Simulation summary

Crystal; Theory; Remark; Result
Fm-3m Al(110) on Pm-3m ScPd3(110), fit 3; r2SCAN+rVV10; -; "W_sep 4.86 J/m²; shortest interatomic distance across the interface 2.50 Å; work function difference (Al minus ScPd3) -0.335 eV"
ReTi on amorphous HfO2; r²SCAN; "a learned potential made the glass; this method failed a lab check: effective work function on HfO₂"; effective work function of the metal on the dielectric 3.67 eV